Simulation summary

- gaseous GaCl2(NiPr2), name: dichloro(diisopropylamido)gallium: ωB97M-V//ωB97X-D3(BJ) vertical IE 8.43 eV